First-principles data

Crystal, Space group, System, Theory, Remark, Result
gaseous SnCl⁺, -, "singlet, cation of: tin monochloride", ωB97X-D3(BJ), -, charge on the Sn atom from Hirshfeld population analysis (HPA) 1.03 e; charge on the Cl atom from Hirshfeld population analysis (HPA) -0.03 e
amorphous In-Zn-O with In:Zn = 1:2, -, "Zn atom (bonded to 4 O; 3.48 Å from the defect) at an O vacancy holding one H (charge +1; as H on metal; the missing O was bonded to 2 In and 2 Zn; nearest metals Zn at 1.9 Å, In at 2.1 Å, In at 2.3 Å, Zn at 2.9 Å and Zn at 3.5 Å)", HSE06 on r2SCAN geometries, such values missed their lab check; a learned potential made the glass, ⁶⁷Zn quadrupolar coupling constant C_Q -12.2 MHz
Zn-doped Σ3 (111)[1-10] symmetric tilt grain boundary in bcc Mo, -, one solute atom per 0.69 nm², DFT (r2SCAN), only its sign was checked against measurements, "Rice-Wang strengthening energy per solute atom (positive = strengthening, negative = embrittling), solute left at its as-cleaved site -0.67 eV; change in ideal work of separation per area, solute remaining where cleavage leaves it -0.16 J/m²"
aqueous cleavage of the Ge-H bond of GeH(GeH3)2-H (a cluster model of germanium) by HF with H3O⁺, -, "3 further explicit waters, etchant at 1 mol/L, its parts already together, direct path with no adduct", LC-ωPBE-D3(BJ)/SMD//B3LYP-D4, this method missed its lab check; the change with temperature is unreliable; ωB97M-V's barriers for Ge and SiGe are far above those from measured etch rates, log10 of the Eyring rate constant per bond (s⁻¹) at 80 °C and 1 M preassociated etchant -8.6
AlH₂(CH₃)/γ-TiAl(110) (Al-terminated), -, -, rev-vdW-DF2, this method missed its lab check on binding energies, "adsorption Gibbs free energy ΔG_ads(T, p) at T = 200 °C and p = 10 Pa, harmonic approximation -0.74 eV; adsorption Gibbs free energy ΔG_ads(T, p) at T = 300 °C and p = 10 Pa, harmonic approximation -0.48 eV; adsorption Gibbs free energy ΔG_ads(T, p) at T = 400 °C and p = 10 Pa, harmonic approximation -0.23 eV"
an O vacancy with added Cl near the interface of amorphous HfO2 on amorphous In2O3, -, 1.0 Å into the amorphous HfO2 from interface 1, HISS, one site in one model; a lower structure may be missing; not checked against measurements, "Eb(Cl) at EF = midgap of a-In₂O₃ (vs. free Cl atom, Eb > 0 means bound) 2.24 eV; Cl binding energy with EF at the conduction band edge of a-In₂O₃ (free-atom reference, positive = bound) 3.72 eV"
the gas-phase dissociative ionization e⁻ + AgS → Ag + S⁺ + 2 e⁻, -, -, PBE0-D3(BJ)//ωB97X-D3(BJ), not checked against measurements, thermodynamic energy threshold E_thr at 0 K 12.70 eV
bare W(110), -, "reaction Si(nPr)(OMe)3 → C6H15O3Si* + H* (by C-H scission; Si(nPr)(OMe)3 = trimethoxy(propyl)silane), 1.13 nm² cell, gas at 10 Pa", transition-state theory on rev-vdW-DF2//r2SCAN+rVV10, this method missed its lab check on sticking probabilities; the adsorbed molecule has a nearly broken bond; with estimated vibrations, kB T² d ln k/dT for the reaction from the adsorbed state at 250 °C 0.43 eV; log10(k/s⁻¹) from the adsorbed state at 250 °C 9.4
CH₃CCH/NiSi₂(111) (Si-terminated), -, -, RPBE//rev-vdW-DF2, the same calculation in rev-vdW-DF2 missed its lab check on binding energies, "adsorption Gibbs free energy ΔG_ads(T, p) at T = 200 °C and p = 10 Pa, harmonic approximation 0.39 eV; adsorption Gibbs free energy ΔG_ads(T, p) at T = 300 °C and p = 10 Pa, harmonic approximation 0.66 eV; adsorption Gibbs free energy ΔG_ads(T, p) at T = 400 °C and p = 10 Pa, harmonic approximation 0.93 eV"
Co(tmeda)Cl₂* + AlI₃* → Co(tmeda)Cl* + AlClI₃* on the Al/Co-terminated CoAl(110) surface, -, tmeda: tetramethylethylenediamine, RPBE//rev-vdW-DF2, this method puts whole depositions too far uphill; may include the slab's own magnetism; an adsorbate has partly split, reaction energy at infinite separation of the adsorbed species 0.04 eV
"PH₃/Pd(111), clean surface", -, "coverage 0.95 per nm², intact", RPBE, the same calculation in r2SCAN+rVV10 missed its lab check, adsorption energy (negative if bound) -1.04 eV
LaNi2Sn2, P4/nmm, r2SCAN structure, r2SCAN with spin–orbit coupling, -, Fermi velocity averaged over the Fermi surface 4.98 ×10⁵ m/s